DFT results

Calculations on the dissociation of adsorbed SiH3CH3 into adsorbed SiH2CH3 and adsorbed H on the Si-terminated (011) surface of PtSi (b < a < c setting) precovered with 7.6 F per nm² (1.58 nm² cell) with RPBE//rev-vdW-DF2 (remark: the surface itself rearranges; the layer rearranges into a lower form than its reference; it may split as it lands; the layer has a lower arrangement that the search missed; the saddle has no imaginary mode on a rigid slab; counts from the reactant's rearranged layer; the top may be too high, as its layer is in a higher form than the reactant's; may include a further rebuilding of the surface; the reactant is unbound in this method, so this means little) yield an E_TS − E_IS, with the adsorbed reactant as initial state of 0.76 eV.